Simulation summary

compound & case & method & remark & mean energy of the Ce f level in the conduction band (above the valence band edge) [eV] & bottom of the Ce f level in the conduction band (above the valence band edge) [eV] & top of the Ce f level in the conduction band (above the valence band edge) [eV] & filling of the Ce f level in the conduction band [%] & share on Ce of the Ce f level in the conduction band [%] \\
\hline
SrTiO$_3$ in the cubic Pm-3m structure with 12.5% of the Ti atoms replaced by Ce (2.1×10²¹ cm⁻³) & periodic array of neutral dopants, at the undoped r2SCAN lattice, no spin-orbit coupling & HSE06 on r2SCAN geometries & not checked against measurements; forms that distort the whole host were lower & 5.55 & 5.07 & 6.14 & 0.0 & 65 \\